Computed values

## bare monoclinic HfO2(-111), one impact of a neutral 50 eV Ar atom, incident along the normal, aimed at a point 0.1 Å from the highest Hf atom, on a line that passes 1.69 Å from O at the top and 0.10 Å from Hf 0.9 Å below the top, slab at 0 K
r2SCAN molecular dynamics results
remark: the pseudopotentials make the closest collision's repulsion too high; one trajectory, not a mean
greatest depth of the Ar (below the host's highest atom, negative above it): -0.40 Å
closest approach of the projectile to any Hf atom: 1.37 Å
closest approach of the projectile to any O atom: 1.92 Å
greatest recoil energy of any of the slab's O atoms: 4.61 eV
greatest recoil energy of any of the slab's Hf atoms: 24.76 eV

## adsorbate-free Mo(110), one impact of a neutral 25 eV Ar atom, incident along the normal, on a line that passes 0.87 Å from Mo at the top and 0.84 Å from Mo 2.1 Å below the top, slab at 0 K
r2SCAN molecular dynamics results
remark: one trajectory, not a mean
greatest depth of the Ar (below the host's highest atom, negative above it): -1.00 Å
closest approach of the projectile to any Mo atom: 1.60 Å
greatest recoil energy of any of the slab's Mo atoms: 9.57 eV

## H/Si(100)-(2×1) (two H per dimer, one on each atom), one impact of a neutral 25 eV Ar atom, incident along the normal, on a line that passes 1.92 Å from Si 1.2 Å below the top and 0.14 Å from Si 2.5 Å below the top, slab at 0 K
r2SCAN molecular dynamics results
remark: the slab is thin for this impact; one trajectory, not a mean
greatest depth of the Ar (below the host's highest atom, negative above it): 3.83 Å

## adsorbate-free W(110), one impact of a neutral 15 eV Ar atom, incident along the normal, on a line that passes 0.87 Å from W at the top and 0.84 Å from W 2.1 Å below the top, slab at 0 K
r2SCAN molecular dynamics results
remark: one trajectory, not a mean
greatest depth of the Ar (below the host's highest atom, negative above it): -1.33 Å
closest approach of the projectile to any W atom: 1.72 Å
greatest recoil energy of any of the slab's W atoms: 4.14 eV

## graphite(0001) slab, one impact of a neutral 42 eV Ar atom, incident along the normal, on a line that passes 0.08 Å from C at the top and 1.36 Å from C at the top, slab at 0 K
r2SCAN molecular dynamics results
remark: one trajectory, not a mean
greatest depth of the Ar (below the host's highest atom, negative above it): -0.16 Å
closest approach of the projectile to any C atom: 1.31 Å
greatest recoil energy of any of the slab's C atoms: 11.29 eV